HSE06 predicts that NaBaBi [P-62m] has a calculated VBM–CBM gap of 0.8 eV.
r²SCAN gives MgCd₂Te₃ [Cc] a calculated VBM–CBM gap of 1.8 eV.
r²SCAN gives UZr₅C₆ [C2/m] a calculated VBM–CBM gap of 0.0 eV.
HSE06 gives CdSiN₂ [I4̄2d] a calculated VBM–CBM gap of 3.0 eV.
r²SCAN predicts that Mo₄N₃ [I4/mmm] has a calculated VBM–CBM gap of 0.0 eV.
HSE06 predicts that TmFeH₄ [Cmcm] (remark: 4f levels left out) has a calculated VBM–CBM gap of 0.0 eV.
HSE06 predicts that crednerite CuMnO₂ has a calculated VBM–CBM gap of 2.0 eV.
r²SCAN gives α-CsCl [Pm-3m] a calculated VBM–CBM gap of 5.9 eV. In the lab, CsCl (Pm-3m) shows a band gap of 8.2 eV.
HSE06 gives calcium sulfite [Pnma] a calculated VBM–CBM gap of 6.0 eV.
HSE06 predicts that Rb₂TiTeO₆ [Fm3̄m] has a calculated VBM–CBM gap of 2.7 eV.
r2SCAN+rVV10 predicts that Ca₅CrN₅ [C2/m] has a calculated VBM–CBM gap of 0.3 eV.
r²SCAN predicts that Mg₈Ru [I4/mmm] has a calculated VBM–CBM gap of 0.0 eV.
r²SCAN gives wurtzite-stannite Cu₂HgGeS₄ [Pmn2₁] a calculated VBM–CBM gap of 0.4 eV. As measured, it has a band gap of 1.6 eV (high-temperature orthorhombic).
r²SCAN gives Nb₃SbTe₃ [P6₃/m] a calculated VBM–CBM gap of 0.0 eV.
r²SCAN predicts that LiCu₆ [R3̄] has a calculated VBM–CBM gap of 0.0 eV.
r2SCAN0 gives α′H-dicalcium silicate [Pnma] a calculated VBM–CBM gap of 7.0 eV.
r2SCAN+rVV10 predicts that CaGa2 [P63/mmc] has a calculated VBM–CBM gap of 0.0 eV.
HSE06 predicts that SrSn₃S₄ [Pm] has a calculated VBM–CBM gap of 1.2 eV.
HSE06+D3 predicts that β-As2Te3 [R-3m] (remark: without spin-orbit coupling) has a calculated VBM–CBM gap of 0.3 eV. In experiments on As2Te3 (amorphous), the optical gap is 0.83 eV (298 K, Tauc gap).
r²SCAN predicts that MgRuO₄ [P2/c] has a calculated VBM–CBM gap of 0.2 eV.
DD-r2SCANH with spin-orbit coupling gives MgInGaO₄ [R3m] a calculated VBM–CBM gap of 5.0 eV.
HSE06 gives Ca2RuH6 [Fm-3m] a calculated VBM–CBM gap of 3.9 eV.
HSE06 gives Hg₂SnSiAs₄ [I4̄] a calculated VBM–CBM gap of 0.0 eV.
HSE06 gives MgAs₂ [I4₁22] a calculated VBM–CBM gap of 1.5 eV.
DD-r2SCANH with spin-orbit coupling gives BaCuSiTe₃ [Pc] a calculated VBM–CBM gap of 2.3 eV. Experimentally, BaCuSiTe3 (monoclinic) has a band gap of 1.65 eV.
HSE06 gives MgHg4Se5 [I-4m2] a calculated VBM–CBM gap of 0.4 eV.
HSE06 gives ZnTeO₄ [P2/c] a calculated VBM–CBM gap of 2.7 eV.
r²SCAN gives NaB6 [Pm-3m] a calculated VBM–CBM gap of 0.0 eV.
r²SCAN gives Sc3Co4P4 [Immm] a calculated VBM–CBM gap of 0.0 eV.
r2SCAN+U gives ScV2O6 [P1] a calculated VBM–CBM gap of 0.9 eV.
HSE06 gives pyrochlore calcium pyroantimonate a calculated VBM–CBM gap of 1.4 eV. Experimentally, Ca2Sb2O7 (weberite, Imma) has a band gap of 3.9 eV.
G0W0 with spin-orbit coupling gives InGeTe₃ [R3̄] a calculated VBM–CBM gap of 1.1 eV.